amorphous GaZnO_x (Ga/Zn = 5/1), Ga atom (bonded to 5 O; 2.74 Å from the defect) at an O vacancy holding one H (charge +1; as H on metal; the missing O was bonded to 3 Ga; nearest metals Ga at 1.7 Å, Ga at 2.7 Å, Ga at 2.8 Å, Ga at 3.1 Å and Ga at 3.4 Å) by LAK on r²SCAN geometries (remark: such values missed their lab check; a learned potential made the glass; the sign means little, as η is near 1) -> ⁷¹Ga quadrupole coupling constant (C_Q) 31.6 MHz